Computed values

Ba$_2$IrO$_4$ (P4/mmm), neutral vacancy on the O sublattice (VO), 28-atom simulation cell, with respect to the elemental phases; r²SCAN+D3(BJ)-ATM (remark: not the ground state; doubtful: it includes the strain energy of another functional's geometry); E$_f$ 3.94 eV
AsCuPd$_5$ (P4/mmm), neutral Pd-on-Cu antisite (PdCu), 28-atom simulation cell, with respect to the elemental phases; PBEsol; E$_f$ 0.14 eV
MgZn5S3Se3 (Cm), neutral Se vacancy (site 1 of 3), 36-atom cell, from the pure elements; r2SCAN; E$_f$ 3.91 eV
Cd$_5$S$_2$Se$_2$Te (P1), neutral Cu interstitial (Cu$_\text{i}$), 30-atom simulation cell, with respect to the elemental phases; optB88-vdW (remark: doubtful: it includes the strain energy of another functional's geometry); E$_f$ 1.84 eV
LaPdGeP (P4/nmm), neutral La vacancy, 32-atom cell, from the pure elements; rMS-RPBEl (remark: doubtful: it includes the strain energy of another functional's geometry); E$_f$ 5.17 eV
Pb$_6$SeTe$_5$ (Pmmm), neutral vacancy on the Pb sublattice (VPb) (site 2 of 4), 24-atom simulation cell, with respect to the elemental phases; r2SCAN; E$_f$ 2.30 eV
Sr3AlO4H (I4/mcm), neutral Al vacancy, 36-atom cell, from the pure elements; vdW-DF-C09 (remark: doubtful: it includes the strain energy of another functional's geometry); E$_f$ 11.56 eV
TiIrCo6 (P4/mmm), neutral Co vacancy (next to 8 Co and 4 Ti), 32-atom cell, from the pure elements; PBEsol; E$_f$ 1.84 eV
Pb5STe4 (C2/m), neutral Cu interstitial, 30-atom cell, from the pure elements; PBEsol; E$_f$ 0.98 eV
Al$_3$CuLa$_2$Zn$_4$ (P$\bar{4}$m2), neutral vacancy on the Zn sublattice (VZn) (site 3 of 3), 30-atom simulation cell, with respect to the elemental phases; r²SCAN+SOC (remark: doubtful: it includes the strain energy of another functional's geometry); E$_f$ 1.42 eV
Ag$_2$Au$_4$Ca (I4/mmm), neutral Ag self-interstitial (Ag$_\text{i}$), 28-atom simulation cell, with respect to the elemental phases; r²SCAN+D3(BJ); E$_f$ 2.41 eV
Fe$_6$Ga$_6$Hf (Immm), neutral Hf-on-Ga antisite (HfGa) (site 1 of 3), 26-atom simulation cell, with respect to the elemental phases; BEEF-vdW (remark: doubtful: it includes the strain energy of another functional's geometry); E$_f$ -0.23 eV
AgCu$_5$ (P4/mmm), neutral vacancy on the Cu sublattice (VCu) (site 1 of 3), supercell size: 54 atoms, chemical potential limit: Ag-rich; PBEsol; E$_f$ 1.29 eV
TiTaCo2 (P4/mmm), neutral Ti-on-Ta antisite, 32-atom cell, from the pure elements; MACE-MPA-0 (machine-learned potential); E$_f$ -0.30 eV
Al$_8$CaNi$_4$ (C2/m), neutral Ca-on-Ni antisite (CaNi), 26-atom simulation cell, with respect to the elemental phases; r2SCAN; E$_f$ 4.89 eV
GaLaNi (P6$_3$/mmc), neutral vacancy on the Ni sublattice (VNi), 24-atom simulation cell, with respect to the elemental phases; r²SCAN+rVV10; E$_f$ 1.10 eV
RbCaH6N3 (C2/c), neutral N vacancy (4-fold site), 44-atom cell, from the pure elements; LDA (remark: doubtful: it includes the strain energy of another functional's geometry); E$_f$ 2.73 eV
CaCl$_3$K (Cmcm), neutral vacancy on the Cl sublattice (VCl) (site 1 of 2), 30-atom simulation cell, with respect to the elemental phases; PBEsol; E$_f$ 4.54 eV
HfS$_6$TaZr (P312), neutral O interstitial (O$_\text{i}$), 27-atom simulation cell, with respect to the elemental phases; PBEsol (remark: doubtful: it includes the strain energy of another functional's geometry); E$_f$ -1.55 eV
Ba2AgSbO6 (I4/m), neutral Sb vacancy, 50-atom cell, from the pure elements; r2SCAN; E$_f$ 10.39 eV
C$_2$MoTa (P$\bar{3}$m1), neutral vacancy on the Mo sublattice (VMo), 36-atom simulation cell, with respect to the elemental phases; PBEsol; E$_f$ 5.41 eV
V11W2 (R-3m), neutral W vacancy, 52-atom cell, W-rich; PBEsol; E$_f$ 5.77 eV
Nb$_2$O$_6$SrTa$_2$ (P4/mmm), neutral vacancy on the O sublattice (VO) (3-fold site), 33-atom simulation cell, with respect to the elemental phases; r2SCAN; E$_f$ 6.44 eV
Al$_2$CoCu$_3$Ti$_2$ (Pm), neutral vacancy on the Ti sublattice (VTi) (next to 4 Al, 6 Cu and 4 Ti), 32-atom simulation cell, with respect to the elemental phases; r²SCAN+rVV10; E$_f$ 2.02 eV